First-principles data

Task: estimate the RPBE result for a Ga dangling bond back-bonded to three N atoms near the interface of SiO2 on the polar faces of GaN (0.7 Å into the GaN from interface 1, the Ga face, (0001), of GaN against SiO2, total charge 0, reaction: Ga• + H2O → Ga-OH + H) (remark: one path at one site in one model; the released atom ends up bonded, not free; the end is hardly a minimum; more than one step, with one saddle converged; the end differs between HSE06 and r2SCAN; not checked against measurements).
Answer: back-reaction barrier, E_b,rev 0.00 eV

Task: estimate the HISS result for near-interface V_O, a-Al2O3 on bixbyite In2O3(001) (7.2 Å into the bixbyite In2O3 from interface 2, total charge 0, reaction: the O vacancy + H2 → 2 H on its cations) (remark: one path at one site in one model; an end point may not be fully relaxed; not checked against measurements).
Answer: back-reaction barrier, E_b,rev 1.62 eV

Task: estimate the RPBE result for an O vacancy near the interface of amorphous Al2O3 on amorphous InGa3Zn2O8 (5.1 Å into the amorphous Al2O3 from interface 2, total charge 0, reaction: the O vacancy + H2 → 2 H on its cations) (remark: one path at one site in one model; not checked against measurements).
Answer: back-reaction barrier, E_b,rev 1.38 eV

Q: What does RPBE//r2SCAN+rVV10 give for the reaction BH3(g) → BH2* + H* (dissociative adsorption; BH2 goes to the Ge atom and H to the Si atom) at the two atoms of one dimer (bare Si and bare Ge) on clean Si0.75Ge0.25(001)-2×1, strained to the lattice of Si (−1.0%) (2.36 nm² cell) (remark: r2SCAN+rVV10 missed its lab check on barriers; one random arrangement of the alloy; other bonds change too)?
A: The reverse barrier height E_b,rev is 0.10 eV.

Task: estimate the rev-vdW-DF2//r2SCAN+rVV10 result for the reaction O-AlMe2* + O → O-AlMe(CH2)* + OH (hydrogen abstraction by a radical; following O-H* + AlMe3 → O-AlMe2* + CH4; the grafted Al is bonded to one O and one OH of the surface) on α-cristobalite SiO2(101) with single silanols (one OH per surface Si) at 4.9 per nm² (1.63 nm² supercell) (remark: not checked against measurements; its electronic state is in doubt).
Answer: reverse activation barrier measured from the adsorbed final state 0.26 eV and overall energy barrier including desorption (largest rise from any state to a later one) 0.65 eV

Q: What does HISS give for host-network oxygen near the interface of a-In3GaZn2O8 covered by a-HfO2 (1.6 Å into the amorphous In3GaZn2O8 from interface 2, total charge +1, reaction: O-H → H on another O, sought towards the channel's middle) (remark: one path at one site in one model; a doubtful saddle; no saddle lies above both ends; the products have a lower arrangement; not checked against measurements)?
A: The back-reaction barrier, E_b,rev is 0.00 eV.

Q: What does RPBE//r2SCAN+rVV10 give for the reaction I* + H* → HI(g) (recombinative desorption) at two bonded surface atoms (Si-I and Si-H) on otherwise H-covered Si(110) (1.25 nm² cell) (remark: r2SCAN+rVV10 missed its lab check on barriers; other bonds change too)?
A: The reverse activation barrier measured from the adsorbed final state is 0.26 eV and the overall energy barrier including desorption (largest rise from any state to a later one) is 2.60 eV.

Q: What does RPBE give for an N dangling bond (backed by two Si) near the interface of Si3N4 on Si(001) (4.4 Å into the amorphous Si3N4 from interface 1, total charge 0, reaction: N• + H2 → N-H + H) (remark: one path at one site in one model; the products have a lower arrangement; not checked against measurements)?
A: The back-reaction barrier, E_b,rev is 0.27 eV.

Task: estimate the DFT-HSE06 result for a regular germanium-germanium bond close to the Ge(001)/nitrided GeO2 interface (1.1 Å into the Ge from interface 2, total charge +1, reaction: Ge-H-Ge → Ge-Ge + H on a nearby anion) (remark: one path at one site in one model; the products have a lower arrangement; not checked against measurements).
Answer: back-reaction barrier, E_b,rev 2.46 eV and reaction energy ΔE_r (E_FS − E_IS) -0.69 eV

Q: What does ωB97M-V//r2SCAN+rVV10 give for the etch step *HfF5 + *O + HF(g) + H2O(g) → *HfF5-F + *O-H + H2O(g) (HF splitting its H-F bond over HfF5 and O, with H2O as the proton's relay) on fluorinated monoclinic HfO2(-111), with 18.3 F per nm² (1.31 nm² cell) (remark: not checked against measurements; a barrierless path may exist; a higher saddle may lie on the way; other bonds change too; the product isn't quite the equation's; the saddle covers only a later part of the step; the saddle covers only part of the step; the saddle may be that of another motion; the surface is metastable, as it has a lower form)?
A: The reverse reaction barrier with the products still adsorbed is 0.06 eV.

Q: What does HISS give for an O vacancy near the interface of amorphous HfO2 on amorphous SiO2 (2.0 Å into the amorphous HfO2 from interface 1, total charge 0, reaction: among the atoms of the O vacancy + H2, a step that breaks Hf-H, Hf-O, Hf-H, Hf-O, Hf-O and Hf-H and forms Hf-O, Hf-H, Hf-O, Hf-O, Hf-O, Hf-O, Hf-H, Hf-H and O-Si) (remark: one path at one site in one model; a more direct path may be much lower; may include a change elsewhere in the stack; not checked against measurements)?
A: The back-reaction barrier, E_b,rev is 0.53 eV.

Task: estimate the DFT-r2SCAN result for an O vacancy near the interface of amorphous Y2O3 on amorphous SiO2 (0.7 Å into the amorphous Y2O3 from interface 1, total charge +1, reaction: H in the O vacancy → the vacancy + H on a nearby anion) (remark: one path at one site in one model; the products have a lower arrangement; not checked against measurements).
Answer: back-reaction barrier, E_b,rev 0.82 eV and reaction energy ΔE_r (E_FS − E_IS) 2.03 eV

Task: estimate the RPBE result for a Si dangling bond (backed by three O) near the interface of SiO2 on Si(001) (model 2) (2.6 Å into the amorphous SiO2 from interface 1, total charge 0, reaction: Si-H + H2O → Si-OH + H2) (remark: one path at one site in one model; the products have a lower arrangement; not checked against measurements).
Answer: back-reaction barrier, E_b,rev 2.55 eV and reaction energy ΔE_r (E_FS − E_IS) -0.39 eV

Q: What does HSE06-D3(BJ)//r2SCAN+rVV10 with a ωB97M-V cluster correction give for the etch step (*Ge)GeF3 + HF(g) + H2O(g) → *GeH + GeF4(g) + H2O(g) (HF breaking the last Ge-Ge back bond, with H2O as the proton's relay; once the site has reacted with 2 HF) on (2×1)-reconstructed Ge(100) surface with each dimer atom capped by a single H (cell area 1.28 nm²) (remark: r2SCAN+rVV10 missed its lab check on barriers; may include the relief of strain in an etched pit)?
A: The E(TS) − E(adsorbed products) is 1.39 eV.

Task: estimate the DFT-r2SCAN result for an Ga3≡N• dangling bond near the Al<sub>2</sub>SiO<sub>5</sub>/GaN(0001) interface (1.1 Å into the GaN from interface 2, the N face, (000-1), of GaN against Al2SiO5, total charge 0, reaction: N• + H2 → N-H + H) (remark: one path at one site in one model; a doubtful saddle; no saddle lies above both ends; the released atom ends up bonded, not free; not checked against measurements).
Answer: back-reaction barrier, E_b,rev 0.73 eV

Q: What does LC-ωPBE give for a C3≡Si• dangling bond near the Al2O3/4H-SiC(0001) interface (0.9 Å into the 4H-SiC from interface 1, the Si face, (0001), of 4H-SiC against Al2O3, total charge 0, reaction: Si• + H2 → Si-H + H) (remark: one path at one site in one model; the end was held apart, and is no minimum; a doubtful saddle; no saddle lies above both ends; the same calculation in HSE06 missed its lab check)?
A: The back-reaction barrier, E_b,rev is 0.00 eV.